Calculated properties

Calculations on the (11-3) facet of IrCoLa2O6 in P21/c (outermost layer O, subsurface 3 O) with r2SCAN yield a Δz of surface O (positive away from the slab center) of -0.17 Å.